{"compound": "the reaction AlH3(N(CH3)3)* → AlH2(N(CH3)3)* + H* on Ir(111) precovered with 2.5 Me-amd per nm²", "system": "1.61 nm² cell, Me-amd: N,N'-dimethylacetamidinate", "method": "RPBE//rev-vdW-DF2", "remark": "the clean surface's cell may differ in width", "difference in gas-referenced transition-state energy between the covered and clean surfaces (covered − clean) [eV]": 2.46}
{"compound": "reaction Ru(cod)(CO)3* → Ru(cod)(CO)2* + CO* on Ru(0001) precovered with 10.1 H per nm²", "system": "1.59 nm² cell, cod: 1,5-cyclooctadiene", "method": "RPBE//rev-vdW-DF2", "remark": "the search may have missed a lower arrangement of the layer; the clean surface's value is doubtful; the top lies below the separated reactants or products", "difference in gas-referenced transition-state energy between the covered and clean surfaces (covered − clean) [eV]": 0.80}
{"compound": "reaction Rh(acac)(cod)* → Rh(cyclo[CH2CH2CHCHCH2CHCHCH])(acac)* + H* on Rh(111) precovered with 11.4 Al per nm²", "system": "1.57 nm² cell, acac: acetylacetonate, cod: 1,5-cyclooctadiene", "method": "r2SCAN+rVV10//rev-vdW-DF2", "remark": "the same calculation in rev-vdW-DF2 missed its lab check on clean surfaces' barriers; the layer has a lower arrangement that the search missed; the search may have missed a lower arrangement of the layer; the slab's lower magnetic state isn't used; it binds differently on the clean surface", "difference in gas-referenced transition-state energy between the covered and clean surfaces (covered − clean) [eV]": -0.44}